DFT results

Pa₂V (P6/mmm) by r2SCAN meta-GGA → net magnetization 0.00 μB per atom
PbSnF8 (Cmmm) by optB86b-vdW → E_f -2.19 eV/atom
Na₂BeSi₅O₁₂ (I4̄) by r2SCAN meta-GGA → mass density 2.48 g cm⁻³, ΔE vs. competing phases 12 meV/atom, atomisation energy per atom 6.06 eV/atom
YFe2 (P63/mmc) by DFT (PBE) → E_f -0.05 eV/atom
CsF (P6₃/mmc) by r2SCANh → computed energy band gap 7.04 eV; vs lab value: CsF (rocksalt, Fm-3m): band gap 9.9 eV
Ta₇Co₃ (P6/mmm) by r2SCAN meta-GGA → volume per atom 15.7 Å³ per atom
RbCrHfF₇ (Cm) by r2SCAN+U → volume per atom 15.0 Å³ per atom
FeSi₂ (Cmce) by DD-r2SCANH → excess of the smallest direct bandgap over the fundamental bandgap at the DD-r2SCANH level 0.07 eV